- β-phase Si3N4 (0001) surface with areal densities of 6.0 NH2/nm² and 6.0 NH/nm², band of the antisymmetric deformation of CH3 bonded to N (4 modes per cell) at the reacting site after the step N-Hf(NH2)(NMe2)2* + NH3 → N-Hf(NH2)2(NMe2)* + HNMe2 (earlier: Hf(NMe2)4 binds at N-H and loses NMe2 as HNMe2, then NH3 replaces the grafted group's NMe2 with NH2, releasing HNMe2), 1.5 nm² cell: r2SCAN+rVV10 (remark: not checked against measurements; the product may have lower forms) infrared intensity I⊥ (per cell, field perpendicular to the surface plane) 5.3 km/mol
- zircon-type HfSiO4, substitutional Sn impurity at the Hf site, charge +1, spin 1/2, about C1 symmetry, nucleus: Si with 4 O at 1.60 to 1.66 Å, 1.66 Å from the atom with the most spin: DD-PBE0 on HSE06 geometries site spin magnetisation (Voronoi-cell integration) -0.006 electrons
- third transition state along the aqueous NH2O⁻ etching pathway of silicon, modeled as Si-Si bond cleavage in the SiH(OH)2-SiH3 cluster, 3 further explicit waters, etchant at 1 mol/L, associative path; at this point: H transfer: ωB97M-V/SMD//B3LYP-D4 IAO atomic charge at the Si centre 1.65 e, partial charge on the leaving silicon from intrinsic atomic orbital analysis -0.08 e
- surface formed by adsorbing HBr on bare MgO(100) at an areal density of 11.4 nm⁻², 1.41 nm² cell: r2SCAN+rVV10 (remark: a rebuilt layer, which a real surface needn't reach) mean Bader charge on the unmodified surface, lifted Mg bonded to 5 added Br 1.74 e, mean Bader charge of lifted surface Mg bonded to 5 Br from the added atoms, after modification 1.71 e
- Cl-terminated α-cristobalite SiO2(101) (4.9 Cl nm⁻²), etch step (*O)SiCl3 + Cl2(g) → *OCl + SiCl4(g) (Cl2 breaking the last Si-O back bond; once the site has reacted with 2 HCl), 1.63 nm² cell: r2SCAN+rVV10 vacuum-aligned HOMO level of the starting slab -8.26 eV, E_LUMO (slab, before reaction, vs. vacuum) -1.70 eV, E_HOMO − E_vac of the slab (after the step, any gaseous product desorbed) -7.92 eV, lowest unoccupied energy level of the slab relative to vacuum after the reaction step and removal of any gaseous product -3.87 eV
- In-Ga-Zn oxide (amorphous, 1:4:1 metal atomic ratio), O atom (neighbours Ga at 1.80 Å (which has 4 O), Ga at 1.85 Å (4 O), Ga at 1.93 Å (5 O)), defect-free, quenched sample 7, 1 eV broadening, energy scale calibrated to ZnO's measured peak: r2SCAN with half a core hole (remark: not checked against measurements; a learned potential made the glass) absolute height of the 1st of 3 peaks in the oxygen K-edge absorption spectrum 1.45 Mb, X-ray absorption cross-section σ at the 2nd of 3 O K-edge peaks 0.87 Mb, O K-edge absorption cross section at the 3rd of 3 peaks 0.67 Mb
- gaseous Si(CF3)Cl, name: chloro(trifluoromethyl)silicon: binary-encounter-Bethe (BEB) theory on G0W0 levels//ωB97X-D3(BJ) (remark: not checked against measurements) kiz (Maxwellian, Te = 2 eV) 1.6e-16 m³/s, kiz (Maxwellian, Te = 3 eV) 1.5e-15 m³/s, kiz (Maxwellian, Te = 5 eV) 1.1e-14 m³/s, kiz (Maxwellian, Te = 10 eV) 6.5e-14 m³/s
- amorphous-state HfOF2, reaction HfI* + 3 F* → Hf vacancy + HfF3I(g) at a top Hf atom (originally bonded to 6 F), 1.39 nm² cell: rev-vdW-DF2//r2SCAN+rVV10 (remark: not checked against measurements; one site of one small amorphous model) energy change on desorption of the etch product 2.17 eV